Formula & Case & Theory & Remark & Result \\
\hline
N on O's site near the interface of amorphous SiO2 on amorphous InGaZnO4 (model 2) & 1.5 Å into the amorphous InGaZnO4 from interface 1 & r2SCAN meta-GGA & one site in one model; a metastable level in HSE06; the glass itself may hold the carrier; the defect moves or rebonds away from this site; an unsure charge correction; the same calculation in HSE06 missed its lab check & transition level above valence band of amorphous InGaZnO4 (+3/+2) 1.24 eV \\
chlorine interstitial near the heterointerface of an amorphous Al₂O₃ film on amorphous InGaZnO₄ & 0.9 Å into the amorphous InGaZnO4 from interface 1, bonded to 1 Ga + 1 Zn at charge +1, bonded to 1 Ga + 1 Zn at charge -1 & HSE06 hybrid DFT & one site in one model; a metastable level; the glass itself may hold the carrier; includes a wider rearrangement of the stack; the defect moves or rebonds away from this site; not converged with the cell's size; this method missed its lab check & transition level above valence band of amorphous InGaZnO4 (0/-1) 0.57 eV; transition level below conduction band of amorphous InGaZnO4 (0/-1) 2.05 eV; transition level above valence band of amorphous Al2O3 (0/-1) 0.17 eV; transition level below conduction band of amorphous Al2O3 (0/-1) 5.27 eV \\